Compound; Symmetry; System; Theory; Remark; Result
ordered InSe0.75S0.25; Pm; -; HSE06+D3(BJ); -; electron band mass 0.13 m_0
GaAl5P6; P3m1; -; PET-OMat-S+D3(BJ) (machine-learned potential); -; cell volume per atom 20 A^3/atom
CsRbH2Cl4; I422; -; SevenNet-0 (machine-learned potential); -; formation energy per atom -1.3 eV per atom
Li2CsCl3; Immm; in the unit cell of Li2TlCl3; PBEsol; -; softest optical mode frequency at q = 0 (negative if unstable) 64.60 cm-1
Mg2ScTaO6; R3; +1.5% biaxial strain parallel to (0001); PBEsol; -; "strain energy per atom 5.236 meV/atom; ⟨σ_∥⟩ (tension positive) 5.034 GPa"
Heusler MnPd2In; -; -0.75% biaxial strain parallel to (001); LDA; -; cell volume per atom 15 A^3/atom
BaLi2HfSe3S; Cm; -; AM05; -; theoretical bandgap energy 2.3 eV
InGaTe2; P3m1; -1.2% biaxial strain in the (0001) plane; rVV10; without LO-TO splitting; highest phonon wavenumber at q = 0 (without LO–TO splitting) 232 cm-1
La2NiSi; R3m; in the unit cell of La2NiGa; PBEsol; -; electrical resistivity at 300 K 89 μΩ·cm
K2BeGeCl6; R3; -; r²SCAN; -; cell volume per atom 31 A^3/atom
Y4Au3Li; P4/mmm; -; r²SCAN; -; softest optical mode frequency at q = 0 (negative if unstable) 37.46 cm-1
InAlPAs; P3m1; P = 3 GPa; DD-r²SCANH; -; theoretical smallest valence-to-conduction band gap at the same k-point 2.422 eV
Mg2SnHg3Se3Te3; Cm; -; PBEsol; -; Θ_D (elastic) 139.2 K
InCdBiBr6; P312; -; DD-r²SCANH; -; theoretical bandgap energy 4.2 eV
Ba3Sc2ZrS7O2; C2/m; -; r²SCAN; -; cell volume per atom 23 A^3/atom
CdMg3ZnS2Te3; Cm; -0.8% biaxial strain in the (001) plane; PBEsol; -; theoretical bandgap energy 1.1 eV
TaNb2W3; Amm2; -; PBEsol; -; formation energy per atom -0.1 eV per atom
Au2Zn; Cmc2_1; -; WC; -; cell volume per atom 16 A^3/atom
AuAgCuZn; F-43m; -; MS2; -; "density of states within about 0.2 eV of the Fermi energy 0.276 states/eV per atom; mean Fermi speed 12.70 10⁵ m/s"
Cu2HgGeSe2Te2; Fmm2; -0.8% biaxial strain parallel to (010); PBEsol; -; cell volume per atom 25 A^3/atom
Ag2In2SeS3; C2; +1.5% biaxial strain parallel to (001); HSE12; without LO-TO splitting; highest phonon wavenumber at q = 0 (without LO–TO splitting) 324 cm-1
CaFeOTe; P2_1/m; in the unit cell of CaFeOSe; r²SCAN; doubtful: differences from other cells or methods may come from unequal k-meshes, smearings or other settings; maximum spin magnetic moment on a single atom 3.162 Bohr magnetons
A15 Ti3Au; -; -; PET-MAD-S 1.6 (machine-learned potential); -; formation energy per atom -0.4 eV per atom
Ag3InGa2O6; C2/m; -; MACE-MPA-0 (machine-learned potential); -; formation energy per atom -1.3 eV per atom